Simulation summary

AuCuO₄Rb₂ in Amm2 by MACE-MPA-0 (machine-learned potential) → enthalpy of mixing ΔH_mix from the Cmcm end members RbCuO₂ and RbAuO₂ 2.019 meV atom⁻¹
Au₃CuO₈Rb₄ in Cm by HSE → enthalpy of mixing ΔH_mix from the Cmcm end members RbCuO₂ and RbAuO₂ 5.115 meV atom⁻¹